Calculated properties

Calculations on Rh2BeSi [Fm-3m] with r2SCAN yield an occupied Rh d-band center of -4.09 eV.